Computed values

Crystal, Symmetry, Method, Remark, Result
rhombohedral Ni₂PtMn, #166, PET-OMat-S (machine-learned potential), not the ground state, Voigt–Reuss–Hill shear modulus 70.03 GPa; modulus of elasticity (Hill average) 182.5 GPa; C11 264.7 GPa; C12 91.34 GPa; C13 96.23 GPa; C33 297.9 GPa
hexagonal BiAs, #194, PBEsol, doubtful, N(E) within ~0.2 eV of E_F 0.349 states/eV per atom
AlBN2, Pmm2, vdW-DF, -, m_e* 0.53 m_0
tetragonal Zr₂SrBaO₆, #123, PBEsol, -, V/N 14.4 Å^3/atom